At the hybrid DFT (HSE06) level, F on C's site in 4H-SiC in P63mc (4H polytype, hexagonal (h) C site, charge +1, F relaxed off the site) (remark: from a small supercell, whose images affect the defect strongly) shows an interatomic distance between F and the closest of the silicon atoms neighboring it or its unrelaxed position of 1.75 Å, a radial force constant for the shortest F–Si contact (counting Si atoms neighbouring F or its unrelaxed site) of 5.5 eV/Å², a fluorine–silicon separation (2nd closest Si atom neighbouring F or its initial position) of 1.83 Å, a F–Si bond-stretching force constant k (2nd closest Si among the neighbours of F and of its original site) of 1.1 eV/Å², an interatomic distance between F and the closest of the carbon atoms neighboring it or its unrelaxed position of 2.46 Å and a radial force constant for the shortest F–C contact (counting C atoms neighbouring F or its unrelaxed site) of 4.9 eV/Å².